Calculated properties

- Cu2ZnSiS4 (CZSiS) (#31), Pt-for-Zn substitution (PtZn), 1 in 4: PET-OMat-S (machine-learned potential) substitution energy E_sub 2.3 eV
- In2PSb (#6), Al-for-In substitution (AlIn) (site 4 of 6), 1 in 12: r2SCAN meta-GGA substitution energy E_sub -0.4 eV
- SrAg5 (#216), Na-for-Sr substitution (NaSr), 1 in 4: HSE06 hybrid DFT (remark: doubtful: it includes the strain energy of another functional's geometry) substitution energy E_sub 0.8 eV
- Sc2Pt4AlSi3 (#115), Ge-for-Si substitution (GeSi) (8-fold site), 1 in 12: GGA-PBEsol substitution energy E_sub 0.5 eV
- chalcopyrite magnesium silicon arsenide, Ge-for-Si substitution (GeSi), 1 in 16: PET-OMAD-S+D3(BJ) (machine-learned potential) substitution energy E_sub 0.2 eV
- NbW2 (Fd-3m), Hf substituting for Nb, 1 in 8: PET-OMAD-S (machine-learned potential) substitution energy E_sub -0.6 eV
- MgZn5Te6 (#156), Sb-for-Te substitution (SbTe) (site 5 of 6), 1 in 18: rSCAN (remark: doubtful: it includes the strain energy of another functional's geometry) substitution energy E_sub 1.7 eV
- Ga3Al3N4P2 (#115), Ge-for-P substitution (GeP), 1 in 8: MACE-MPA-0 (machine-learned potential) substitution energy E_sub 1.4 eV
- Y2Pd5Si2 (#123), Sn-for-Si substitution (SnSi), 1 in 8: GGA-PBEsol substitution energy E_sub 1.3 eV
- Ag4SSe (#99), Pb-for-Ag substitution (PbAg), 1 in 16: BEEF-vdW substitution energy E_sub 0.6 eV
- alpha-PbO2-type germanium oxide (#60), Bi-for-Ge substitution (BiGe), 1 in 8: GGA-PBEsol substitution energy E_sub 3.8 eV
- Rh8Pt3 (C2/m), Au substituting for Rh (site 1 of 4), 1 in 24: PET-OMat-S (machine-learned potential) substitution energy E_sub 0.6 eV
- ScCu4Ga3O8 (#10), Si-for-Ga substitution (SiGa) (site 3 of 3), 1 in 6: HSE06 hybrid DFT (remark: doubtful: it includes the strain energy of another functional's geometry) substitution energy E_sub 0.5 eV
- TiPd2Zn (#139), Zr-for-Ti substitution (ZrTi), 1 in 8: PET-OMat-S (machine-learned potential) substitution energy E_sub -0.2 eV
- SbTe (P-3m1), Mn substituting for Sb (site 1 of 3), 1 in 18: rVV10 (remark: doubtful) substitution energy E_sub 0.6 eV
- Ba2LaNbO6 (#12), Zn-for-Nb substitution (ZnNb), 1 in 4: r2SCAN+rVV10 (remark: doubtful: it includes the strain energy of another functional's geometry) substitution energy E_sub 11.0 eV
- Ba3Pt7B2 (#12), Ga-for-B substitution (GaB), 1 in 6: r2SCAN meta-GGA substitution energy E_sub 0.1 eV
- beta-Ga2Se3 (Cc), Cl substituting for Se (site 2 of 3), 1 in 30: r2SCAN meta-GGA (remark: doubtful) substitution energy E_sub 1.1 eV
- In4P3Sb (Amm2), Te substituting for Sb, 1 in 4: MACE-MPA-0+D3(BJ) (machine-learned potential) substitution energy E_sub -0.2 eV
- Ca2Zn2In (#127), Pb-for-In substitution (PbIn), 1 in 6: PET-OMat-S (machine-learned potential) substitution energy E_sub 0.0 eV
- Ba4SbBiO (#107), S-for-Sb substitution (SSb), 1 in 5: HSE06 hybrid DFT (remark: doubtful: it includes the strain energy of another functional's geometry) substitution energy E_sub -0.4 eV
- La8Ge5Sn (#82), Si-for-Ge substitution (SiGe) (site 1 of 2), 1 in 10: SOGGA (remark: doubtful: it includes the strain energy of another functional's geometry) substitution energy E_sub 0.4 eV
- Hg7STe6 (#119), Cu-for-Hg substitution (CuHg) (site 4 of 4), 1 in 14: PET-OMat-S (machine-learned potential) substitution energy E_sub 0.3 eV
- In2AlTe4 (I-42m), Ge substituting for In, 1 in 8: DFT-LDA substitution energy E_sub 0.7 eV